Calculated properties

SevenNet-l3i5 (machine-learned potential) gives AuInSb [P3m1, no. 156] (remark: without LO-TO splitting) a top zone-centre optical mode of 114 cm-1.